DFT results

Compound & Space group & System & Theory & Remark & Result \\
\hline
Cd5ZnSe6 & P3m1 & - & DSH & - & calculated largest spacing between adjacent energy levels near the Fermi level 1.800 eV; calculated gap between the highest occupied and lowest unoccupied levels 1.800 eV \\
KAuTe & P6$_3$/mmc, #194 & $\mathrm{As_{Te}}$, 1 in every 8 substituted & PBEsol & doubtful & total spin moment m$_s$ of the cell 0.312 μ_B; largest single-site spin moment (m$_{max}$) 0.026 μ_B \\
HfZr$_4$TiN$_6$ & P3m1, #156 & $\mathrm{O_{N}}$ (site 1 of 6), 1 in every 18 substituted & r2SCAN+rVV10 & - & substitution energy E$_{sub}$ -1.56 eV \\
SiP2O7 & P21/c & In substituting for Si, 1 in 4 & HSE06 & - & calculated largest spacing between adjacent energy levels near the Fermi level 6.457 eV; total spin moment m$_s$ of the cell 1 μ_B; largest single-site spin moment (m$_{max}$) 0.146 μ_B \\
ZnZr & Pm-3m & neutral O interstitial, 32-atom cell, Zr-rich & PBEsol & - & defect formation energy -3.71 eV \\
SiP & R3m, #160 & ultrathin sheet, 2-layer stack & PBEsol+D3(BJ) & - & ionization energy 5.14 eV \\
Sb5As3Se12 & Pm & - & HSE06+D3 & - & formation energy referenced to the Pnma phases of Sb$_2$Se$_3$ and As$_2$Se$_3$ 12.13 meV per atom \\
zinc-blende GaN & F-43m & Ni substituting for Ga, 1 in 16 & PBEsol & - & total spin moment m$_s$ of the cell 3 μ_B; largest single-site spin moment (m$_{max}$) 1.586 μ_B \\
NbAu$_2$Zn$_3$ & P4/mmm, #123 & $\mathrm{N_{i}}^{0}$, 24 atoms per supercell & r2SCAN+SOC & - & average DOS within approximately ±0.4 eV of the Fermi level 0.385 states/eV per atom \\
W$_3$VS$_7$Se & P3m1, #156 & - & r2SCAN+D3(BJ) & - & a 3.185 Å; c-axis length 24.74 Å \\
HoB$_{12}$ & Fm-3m, #225 & (0 0 1) facet, 7.4 Å thin film & PBEsol & - & average nearest-neighbour interatomic distance 1.743 Å; slab thickness between the outermost nuclei 5.983 Å; minimum nearest-neighbour distance 1.635 Å \\
Ti$_2$TaSn & P4/mmm, #123 & (1 1 0) facet, 4.8 Å thin film & PET-OMat-S (machine-learned potential) & - & surface energy σ 1.50 J/m2 \\
CdZn$_3$O$_4$ & R-3m, #166 & - & r2SCAN & - & a 3.086 Å; c-axis length 30.55 Å \\
Zr2PS2 & R-3m & sheet, 2 layers & r2SCAN & - & work function Φ 5.54 eV \\
tetragonal zircon BiVO$_4$ & - & $\mathrm{Ni_{Bi}}$, 1 in every 8 substituted & r2SCAN & - & a 7.222 Å; c-axis length 6.483 Å; relative change in volume per atom -1.591 % \\
BaSr$_3$SeTe$_3$ & Amm2, #38 & - & HSEsol & - & hole conductivity effective mass (directional harmonic mean) 0.386 m_0 \\
TiCuGeSi & P4/nmm, #129 & - & r2SCAN+rVV10 & - & V/N 14.1 A^3/atom \\
Rb$_2$CuAuCl$_6$ & I4/mmm, #139 & (1 0 0) facet, 3.5 Å thin film & LDA & - & work function Φ 5.22 eV \\
Hf$_2$AsP & R3m, #160 & - & PET-OMAD-S (machine-learned potential) & - & ΔE$_f$ -1.22 eV per atom \\
Sc$_2$InS & R3m, #160 & (11-20) facet, 7.0 Å thin film & HSE06 & - & calculated bandgap energy 0.00 eV \\
Tl$_2$InTiCl$_6$ & R-3, #148 & $\mathrm{Mn_{Ti}}$, 1 in every 4 substituted & MACE-MPA-0 (machine-learned potential) & - & substitution energy E$_{sub}$ 1.37 eV \\
HfZrFe$_4$ & F-43m, #216 & - & PBEsol+DMFT & - & largest long-lived d-shell local moment in the paramagnetic state 0.959 μ_B; instantaneous d-shell moment (maximum over sites) 2.040 μ_B \\
AuAgS$_4$ & P2/c, #13 & $\mathrm{Se_{S}}$ (site 1 of 2), 1 in every 16 substituted & MACE-MPA-0 (machine-learned potential) & - & substitution energy E$_{sub}$ -0.05 eV \\
SrRuTeO$_6$ & P312, #149 & $\mathrm{F_{O}}$, 1 in every 18 substituted & PBE0 & - & calculated largest spacing between adjacent energy levels near the Fermi level 2.172 eV; calculated gap between the highest occupied and lowest unoccupied levels 2.172 eV; total spin moment m$_s$ of the cell 5 μ_B; largest single-site spin moment (m$_{max}$) 1.239 μ_B \\